Relaxed structures from a DFT study of S on Si's site at the Frank partial of interstitial type in Si (Fd-3m)

They can include metastable forms and reference structures, such as a clean host or a free molecule. Learned potentials proposed many of the starting structures, and made any amorphous part.

The defect in the dipole's cell (SSi623), relaxed in r2SCAN:
624
Lattice="20.0514 -20.3168 -0.0005 20.2121 20.3168 -0.0013 0 0 15.3992" pbc="T T T"
Si 25.355 -12.4 0.021
Si 18.637 -9.771 0.017
Si 14.134 -9.132 0
Si 20.883 -9.033 0.039
Si 14.143 -6.748 0.041
S 27.999 3.275 0.009
Si 25.555 6.829 0.031
Si 18.802 9.021 0.038
Si 21.049 9.774 0.014
Si 14.335 12.397 0.023
Si 25.37 -10.058 0.06
Si 27.656 -9.532 0.106
Si 27.652 -7.153 0.123
Si 20.901 -6.689 0.081
Si 29.917 -6.575 0.136
Si 23.173 -6.021 0.103
Si 16.377 -5.888 0.067
Si 23.206 -3.662 0.142
Si 16.388 -3.511 0.119
Si 11.802 -2.803 0.119
Si 18.666 -2.737 0.13
Si 21.046 2.744 0.126
Si 23.322 3.54 0.112
Si 16.461 3.604 0.14
Si 23.334 5.922 0.061
Si 16.501 5.979 0.1
Si 9.779 6.557 0.133
Si 18.78 6.67 0.077
Si 12.045 7.137 0.121
Si 12.04 9.517 0.105
Si 14.324 10.053 0.06
Si 29.93 -4.184 0.182
Si 25.477 -2.987 0.172
Si 18.716 -0.366 0.194
Si 20.992 0.372 0.195
Si 14.172 2.895 0.168
Si 9.759 4.162 0.177
Si 25.478 -0.618 0.314
Si 14.179 0.475 0.281
Si 11.917 -0.29 0.426
Si 27.691 0.064 0.558
Si 8.296 -1.331 1.47
Si 31.327 1.348 1.465
Si 6.008 -1.131 1.595
Si 33.623 1.152 1.604
Si 19.734 -19.147 1.749
Si 35.821 -1.94 1.739
Si 33.707 -1.112 1.658
Si 5.947 1.13 1.652
Si 3.836 1.956 1.737
Si 37.797 1.978 1.732
Si 22.079 18.353 1.73
Si 19.931 19.159 1.748
Si 17.549 -15.997 1.833
Si 6.384 -4.754 1.838
Si 8.504 -3.624 1.839
Si 31.14 3.655 1.815
Si 33.276 4.792 1.818
Si 22.126 16.012 1.833
Si 24.114 -16.062 1.868
Si 19.745 -15.207 1.853
Si 26.441 -13.256 1.945
Si 13.077 -13.195 1.863
Si 19.747 -12.878 1.896
Si 15.262 -12.226 1.885
Si 21.982 -12.154 1.919
Si 15.271 -9.867 1.923
Si 10.817 -9.543 1.888
Si 17.5 -9.019 1.946
Si 10.86 -7.171 1.886
Si 33.324 -4.736 1.901
Si 35.616 -4.244 1.87
Si 6.36 4.737 1.898
Si 26.738 6.101 1.945
Si 28.852 7.269 1.885
Si 22.199 9.037 1.942
Si 28.893 9.637 1.889
Si 24.422 9.906 1.921
Si 17.705 12.155 1.919
Si 24.431 12.261 1.884
Si 19.938 12.886 1.895
Si 26.614 13.238 1.863
Si 13.25 13.254 1.948
Si 19.932 15.217 1.852
Si 28.741 -10.449 2.034
Si 22.003 -9.821 1.961
Si 24.28 -9.2 1.989
Si 31.001 -7.509 2.046
Si 24.299 -6.842 2.026
Si 17.517 -6.657 1.989
Si 12.983 -6.016 1.97
Si 19.778 -5.889 2.009
Si 12.971 -3.583 2.035
Si 24.516 2.716 1.991
Si 19.897 3.529 2.047
Si 26.759 3.679 2.001
Si 19.924 5.893 2.005
Si 13.113 6.204 2.049
Si 22.185 6.674 1.983
Si 15.393 6.825 2.022
Si 8.695 7.49 2.043
Si 15.412 9.188 1.986
Si 17.687 9.819 1.96
Si 10.958 10.432 2.034
Si 26.58 -6.232 2.056
Si 26.613 -3.834 2.091
Si 19.811 -3.524 2.053
Si 22.098 -2.803 2.069
Si 15.233 -2.731 2.051
Si 22.121 -0.421 2.131
Si 17.577 0.422 2.126
Si 17.606 2.798 2.068
Si 10.795 3.156 2.137
Si 13.076 3.799 2.084
Si 28.906 -3.248 2.18
Si 15.309 -0.337 2.178
Si 24.39 0.313 2.169
Si 10.878 0.72 2.426
Si 28.795 -0.863 2.465
Si 8.824 -0.063 3.333
Si 30.823 0.061 3.33
Si 5.029 -1.919 3.542
Si 34.626 1.938 3.542
Si 32.513 -1.59 3.581
Si 2.872 -1.155 3.645
Si 36.784 1.171 3.644
Si 7.149 1.599 3.571
Si 20.747 -18.344 3.679
Si 36.828 -1.143 3.662
Si 2.835 1.157 3.661
Si 34.484 4.231 3.739
Si 18.916 18.356 3.677
Si 20.823 -16.003 3.773
Si 23.041 -15.267 3.796
Si 16.446 -15.228 3.758
Si 23.074 -12.955 3.841
Si 16.426 -12.906 3.805
Si 18.639 -12.102 3.825
Si 11.957 -10.218 3.813
Si 9.709 -6.524 3.801
Si 5.178 -4.207 3.754
Si 9.728 -4.136 3.787
Si 32.24 -3.882 3.824
Si 7.445 3.882 3.82
Si 29.965 4.182 3.78
Si 29.991 6.576 3.793
Si 32.124 7.734 3.792
Si 25.588 9.195 3.843
Si 27.742 10.274 3.815
Si 21.051 12.114 3.823
Si 27.786 12.635 3.794
Si 23.261 12.928 3.805
Si 16.613 12.958 3.841
Si 23.223 15.249 3.764
Si 16.638 15.273 3.797
Si 18.853 16.013 3.773
Si 25.355 -12.402 3.872
Si 25.37 -10.061 3.912
Si 18.646 -9.761 3.867
Si 14.117 -9.157 3.852
Si 20.895 -9.016 3.89
Si 14.135 -6.765 3.891
Si 20.92 -6.665 3.931
Si 16.369 -5.897 3.918
Si 27.934 2.787 3.907
Si 23.365 3.522 3.937
Si 23.346 5.907 3.902
Si 16.502 5.979 3.95
Si 18.781 6.669 3.927
Si 25.572 6.799 3.88
Si 18.802 9.02 3.887
Si 21.049 9.773 3.865
Si 14.324 10.052 3.911
Si 14.335 12.396 3.873
Si 27.656 -9.536 3.958
Si 27.654 -7.159 3.977
Si 29.926 -6.604 4.003
Si 23.2 -5.981 3.953
Si 23.243 -3.605 3.993
Si 16.383 -3.517 3.969
Si 25.53 -2.903 4.019
Si 11.802 -2.804 3.97
Si 18.662 -2.741 3.981
Si 18.712 -0.368 4.045
Si 20.988 0.37 4.045
Si 21.068 2.743 3.963
Si 14.173 2.894 4.018
Si 16.462 3.603 3.99
Si 9.759 4.162 4.028
Si 9.779 6.557 3.984
Si 12.045 7.136 3.971
Si 12.041 9.516 3.957
Si 29.94 -4.225 4.059
Si 25.52 -0.479 4.131
Si 14.179 0.474 4.131
Si 11.917 -0.291 4.276
Si 27.793 0.247 4.277
Si 8.295 -1.331 5.32
Si 31.365 1.337 5.32
Si 6.007 -1.13 5.444
Si 33.656 1.146 5.449
Si 33.722 -1.117 5.506
Si 5.947 1.131 5.502
Si 19.731 -19.146 5.598
Si 35.833 -1.947 5.589
Si 3.835 1.956 5.587
Si 37.794 1.979 5.579
Si 22.077 18.355 5.579
Si 19.928 19.16 5.598
Si 24.113 -16.063 5.719
Si 17.545 -15.996 5.678
Si 19.743 -15.206 5.699
Si 13.077 -13.204 5.712
Si 19.75 -12.875 5.745
Si 15.26 -12.229 5.734
Si 10.81 -9.562 5.737
Si 10.857 -7.184 5.734
Si 6.383 -4.755 5.689
Si 35.621 -4.248 5.721
Si 8.503 -3.625 5.688
Si 31.184 3.641 5.677
Si 6.359 4.736 5.749
Si 33.296 4.785 5.682
Si 28.841 7.223 5.728
Si 28.889 9.604 5.733
Si 24.432 12.253 5.731
Si 19.938 12.885 5.745
Si 26.612 13.238 5.713
Si 19.931 15.217 5.702
Si 22.124 16.014 5.681
Si 26.441 -13.257 5.796
Si 21.985 -12.149 5.769
Si 15.272 -9.871 5.773
Si 22.009 -9.814 5.811
Si 24.285 -9.19 5.837
Si 17.501 -9.018 5.795
Si 17.519 -6.656 5.838
Si 12.979 -6.024 5.82
Si 33.327 -4.736 5.751
Si 26.74 3.599 5.837
Si 26.729 6.043 5.801
Si 22.191 6.663 5.827
Si 22.202 9.028 5.788
Si 15.413 9.187 5.837
Si 17.688 9.818 5.81
Si 24.427 9.894 5.766
Si 17.705 12.154 5.768
Si 13.251 13.253 5.799
Si 28.742 -10.451 5.886
Si 31.006 -7.521 5.909
Si 24.307 -6.827 5.874
Si 26.588 -6.212 5.902
Si 19.782 -5.885 5.858
Si 26.623 -3.804 5.938
Si 12.969 -3.588 5.885
Si 19.815 -3.521 5.901
Si 22.103 -2.794 5.92
Si 15.23 -2.734 5.901
Si 24.485 2.738 5.888
Si 17.614 2.797 5.914
Si 19.909 3.526 5.89
Si 13.079 3.797 5.935
Si 19.927 5.89 5.852
Si 13.114 6.202 5.899
Si 15.394 6.824 5.872
Si 8.695 7.489 5.894
Si 10.96 10.424 5.892
Si 28.903 -3.172 5.998
Si 22.13 -0.416 5.977
Si 15.308 -0.339 6.029
Si 24.398 0.341 6.029
Si 17.575 0.421 5.977
Si 10.797 3.156 5.987
Si 28.812 -0.731 6.296
Si 10.879 0.72 6.277
Si 8.824 -0.062 7.182
Si 30.856 0.075 7.197
Si 5.027 -1.917 7.39
Si 32.53 -1.588 7.431
Si 7.148 1.599 7.421
Si 34.635 1.937 7.397
Si 20.744 -18.343 7.528
Si 2.87 -1.154 7.495
Si 36.831 -1.144 7.513
Si 2.832 1.157 7.511
Si 36.791 1.17 7.496
Si 18.918 18.355 7.528
Si 20.819 -16.001 7.622
Si 23.039 -15.265 7.645
Si 16.457 -15.228 7.612
Si 9.708 -6.529 7.649
Si 5.176 -4.204 7.602
Si 9.727 -4.14 7.636
Si 29.963 4.17 7.623
Si 34.502 4.229 7.597
Si 29.99 6.564 7.641
Si 32.121 7.729 7.638
Si 27.785 12.626 7.639
Si 23.26 12.93 7.649
Si 16.64 15.271 7.648
Si 23.221 15.251 7.61
Si 18.855 16.012 7.623
Si 23.076 -12.952 7.69
Si 16.427 -12.906 7.654
Si 25.356 -12.397 7.721
Si 18.64 -12.1 7.674
Si 11.956 -10.223 7.662
Si 18.648 -9.759 7.716
Si 14.117 -9.159 7.7
Si 20.897 -9.013 7.739
Si 14.136 -6.767 7.74
Si 32.244 -3.876 7.673
Si 7.445 3.881 7.67
Si 25.571 6.786 7.726
Si 18.803 9.018 7.736
Si 25.586 9.184 7.692
Si 21.051 9.768 7.711
Si 27.741 10.261 7.658
Si 21.051 12.111 7.671
Si 14.337 12.396 7.724
Si 16.615 12.957 7.692
Si 25.373 -10.055 7.76
Si 27.658 -9.527 7.805
Si 27.655 -7.145 7.824
Si 20.923 -6.662 7.78
Si 29.92 -6.567 7.84
Si 23.202 -5.976 7.802
Si 16.37 -5.897 7.766
Si 23.246 -3.6 7.843
Si 16.385 -3.517 7.818
Si 11.801 -2.806 7.819
Si 18.664 -2.739 7.83
Si 21.053 2.746 7.826
Si 27.902 2.818 7.805
Si 23.331 3.528 7.811
Si 16.471 3.602 7.84
Si 23.339 5.909 7.759
Si 16.504 5.978 7.799
Si 9.78 6.555 7.833
Si 18.784 6.666 7.776
Si 12.047 7.131 7.823
Si 12.044 9.508 7.809
Si 14.325 10.052 7.761
Si 29.934 -4.168 7.892
Si 25.532 -2.894 7.873
Si 18.716 -0.367 7.894
Si 20.993 0.374 7.895
Si 14.179 2.894 7.868
Si 9.759 4.161 7.877
Si 25.521 -0.47 7.987
Si 14.18 0.474 7.981
Si 11.917 -0.292 8.126
Si 27.78 0.293 8.145
Si 8.294 -1.33 9.168
Si 31.374 1.349 9.185
Si 6.006 -1.13 9.293
Si 33.662 1.148 9.305
Si 19.732 -19.146 9.45
Si 35.833 -1.946 9.441
Si 33.723 -1.115 9.364
Si 5.946 1.13 9.351
Si 3.834 1.956 9.437
Si 37.795 1.979 9.433
Si 22.078 18.353 9.43
Si 19.929 19.159 9.449
Si 17.548 -15.996 9.534
Si 6.382 -4.753 9.534
Si 8.502 -3.623 9.536
Si 31.189 3.652 9.521
Si 33.302 4.789 9.531
Si 22.125 16.012 9.531
Si 24.112 -16.063 9.567
Si 19.745 -15.205 9.553
Si 26.441 -13.256 9.644
Si 13.08 -13.201 9.558
Si 19.751 -12.874 9.594
Si 15.263 -12.227 9.582
Si 21.986 -12.148 9.618
Si 15.273 -9.869 9.621
Si 10.811 -9.56 9.584
Si 17.502 -9.017 9.644
Si 10.858 -7.182 9.582
Si 33.325 -4.734 9.602
Si 35.62 -4.247 9.57
Si 6.358 4.737 9.597
Si 28.842 7.228 9.574
Si 22.2 9.032 9.641
Si 28.89 9.608 9.58
Si 24.42 9.906 9.606
Si 17.706 12.153 9.619
Si 24.429 12.262 9.575
Si 19.939 12.884 9.593
Si 26.611 13.241 9.555
Si 13.251 13.256 9.647
Si 19.933 15.216 9.552
Si 28.741 -10.449 9.733
Si 22.009 -9.813 9.66
Si 24.285 -9.188 9.686
Si 31.002 -7.509 9.744
Si 24.308 -6.824 9.724
Si 17.52 -6.655 9.687
Si 12.98 -6.023 9.668
Si 19.783 -5.884 9.708
Si 12.97 -3.587 9.734
Si 15.231 -2.733 9.75
Si 24.483 2.742 9.749
Si 26.734 3.614 9.738
Si 19.926 5.891 9.706
Si 26.726 6.057 9.659
Si 13.115 6.201 9.75
Si 22.187 6.666 9.682
Si 15.395 6.824 9.721
Si 8.695 7.49 9.742
Si 15.414 9.187 9.686
Si 17.689 9.817 9.659
Si 10.958 10.431 9.732
Si 26.589 -6.208 9.752
Si 26.624 -3.799 9.791
Si 19.816 -3.52 9.751
Si 22.105 -2.792 9.772
Si 22.131 -0.415 9.83
Si 17.58 0.421 9.828
Si 17.616 2.797 9.772
Si 10.797 3.156 9.835
Si 19.911 3.527 9.755
Si 13.079 3.796 9.784
Si 28.901 -3.157 9.854
Si 15.311 -0.338 9.878
Si 24.397 0.344 9.888
Si 10.878 0.72 10.126
Si 28.801 -0.712 10.163
Si 8.823 -0.063 11.031
Si 30.85 0.086 11.055
Si 5.028 -1.919 11.241
Si 32.52 -1.585 11.284
Si 2.872 -1.156 11.345
Si 36.788 1.171 11.349
Si 7.148 1.599 11.271
Si 34.63 1.94 11.256
Si 20.746 -18.344 11.379
Si 36.829 -1.143 11.366
Si 2.834 1.156 11.362
Si 18.917 18.356 11.379
Si 20.823 -16.003 11.472
Si 23.041 -15.266 11.495
Si 16.454 -15.227 11.466
Si 23.075 -12.954 11.54
Si 16.429 -12.905 11.503
Si 18.642 -12.1 11.523
Si 11.958 -10.215 11.51
Si 14.119 -9.155 11.548
Si 7.573 -7.675 11.485
Si 9.709 -6.52 11.495
Si 5.179 -4.208 11.452
Si 9.728 -4.134 11.483
Si 32.238 -3.876 11.523
Si 7.445 3.882 11.519
Si 29.969 4.19 11.462
Si 34.494 4.233 11.453
Si 29.994 6.582 11.489
Si 32.127 7.738 11.485
Si 25.579 9.219 11.532
Si 27.74 10.283 11.497
Si 21.051 12.115 11.522
Si 23.262 12.928 11.5
Si 16.614 12.958 11.541
Si 23.223 15.249 11.461
Si 16.639 15.273 11.498
Si 18.854 16.012 11.472
Si 25.355 -12.4 11.569
Si 25.371 -10.058 11.608
Si 18.648 -9.759 11.565
Si 20.897 -9.014 11.588
Si 14.136 -6.763 11.589
Si 20.922 -6.663 11.629
Si 16.371 -5.895 11.615
Si 23.34 5.914 11.615
Si 16.502 5.979 11.65
Si 18.781 6.669 11.626
Si 25.554 6.834 11.555
Si 18.802 9.02 11.587
Si 21.049 9.773 11.562
Si 14.324 10.053 11.609
Si 14.335 12.397 11.573
Si 27.657 -9.532 11.653
Si 27.654 -7.152 11.671
Si 29.92 -6.577 11.68
Si 23.202 -5.978 11.652
Si 29.93 -4.187 11.736
Si 23.246 -3.601 11.694
Si 16.385 -3.515 11.667
Si 25.533 -2.897 11.728
Si 11.802 -2.803 11.668
Si 18.664 -2.739 11.68
Si 18.721 -0.366 11.746
Si 21.071 2.746 11.691
Si 27.921 2.827 11.686
Si 14.174 2.894 11.718
Si 23.366 3.529 11.686
Si 16.462 3.603 11.689
Si 9.759 4.162 11.726
Si 9.779 6.557 11.682
Si 12.045 7.137 11.67
Si 12.041 9.517 11.655
Si 25.518 -0.47 11.845
Si 21.001 0.372 11.752
Si 14.18 0.474 11.83
Si 11.917 -0.29 11.975
Si 27.773 0.288 12.037
Si 8.295 -1.331 13.019
Si 6.007 -1.131 13.143
Si 31.353 1.345 13.06
Si 33.713 -1.112 13.216
Si 5.947 1.13 13.201
Si 33.646 1.151 13.159
Si 19.732 -19.147 13.3
Si 35.826 -1.942 13.291
Si 3.836 1.956 13.286
Si 37.795 1.978 13.284
Si 22.079 18.353 13.28
Si 19.93 19.159 13.299
Si 24.113 -16.062 13.417
Si 17.55 -15.997 13.384
Si 19.746 -15.207 13.402
Si 13.084 -13.191 13.406
Si 19.748 -12.877 13.445
Si 15.268 -12.224 13.431
Si 10.816 -9.54 13.431
Si 10.859 -7.168 13.43
Si 6.385 -4.754 13.386
Si 35.617 -4.245 13.419
Si 8.504 -3.624 13.387
Si 31.169 3.66 13.368
Si 6.359 4.737 13.447
Si 33.294 4.797 13.392
Si 28.851 7.286 13.409
Si 28.889 9.649 13.422
Si 24.431 12.262 13.43
Si 19.938 12.886 13.444
Si 26.615 13.238 13.409
Si 19.932 15.217 13.402
Si 22.126 16.012 13.382
Si 26.441 -13.256 13.494
Si 21.983 -12.152 13.467
Si 15.274 -9.865 13.47
Si 22.005 -9.818 13.51
Si 24.282 -9.196 13.535
Si 17.502 -9.017 13.493
Si 17.519 -6.654 13.536
Si 12.983 -6.016 13.517
Si 33.323 -4.734 13.451
Si 26.743 3.778 13.529
Si 26.716 6.164 13.489
Si 22.184 6.675 13.531
Si 22.199 9.038 13.49
Si 15.412 9.188 13.536
Si 17.687 9.819 13.51
Si 24.422 9.907 13.463
Si 17.705 12.155 13.469
Si 13.249 13.256 13.497
Si 28.741 -10.448 13.582
Si 31 -7.506 13.594
Si 24.302 -6.836 13.573
Si 26.584 -6.222 13.598
Si 19.781 -5.886 13.557
Si 26.625 -3.821 13.638
Si 12.971 -3.583 13.583
Si 19.815 -3.52 13.6
Si 22.102 -2.799 13.623
Si 15.233 -2.731 13.6
Si 24.529 2.739 13.643
Si 17.607 2.798 13.617
Si 19.897 3.529 13.598
Si 13.076 3.798 13.633
Si 19.923 5.893 13.555
Si 13.113 6.204 13.598
Si 15.393 6.825 13.571
Si 8.695 7.49 13.592
Si 10.957 10.434 13.583
Si 28.906 -3.169 13.683
Si 22.143 -0.416 13.686
Si 15.31 -0.337 13.727
Si 17.577 0.422 13.676
Si 10.795 3.156 13.685
Si 24.421 0.32 13.77
Si 10.879 0.72 13.975
Si 28.751 -0.75 14.065
Si 8.824 -0.063 14.882
Si 30.803 0.057 14.907
Si 5.029 -1.919 15.091
Si 32.505 -1.588 15.13
Si 7.149 1.599 15.121
Si 34.626 1.934 15.107
Si 20.748 -18.344 15.228
Si 2.873 -1.156 15.195
Si 36.828 -1.143 15.215
Si 2.835 1.156 15.211
Si 36.785 1.17 15.199
Si 18.916 18.355 15.229
Si 20.823 -16.003 15.322
Si 23.041 -15.266 15.345
Si 16.453 -15.231 15.314
Si 9.71 -6.523 15.349
Si 5.179 -4.207 15.303
Si 9.729 -4.136 15.336
Si 34.496 4.227 15.3
Si 30.041 4.408 15.304
Si 30.033 6.736 15.335
Si 32.172 7.804 15.335
Si 27.787 12.637 15.34
Si 23.223 15.249 15.312
Si 16.637 15.275 15.348
Si 18.854 16.013 15.323
Si 23.074 -12.954 15.39
Si 16.422 -12.91 15.355
Si 18.634 -12.109 15.374
Si 11.977 -10.168 15.36
Si 32.238 -3.88 15.374
Si 7.445 3.882 15.369
Si 25.579 9.214 15.395
Si 27.743 10.276 15.359
Si 21.051 12.115 15.373
Si 23.262 12.929 15.353
Si 16.613 12.96 15.391
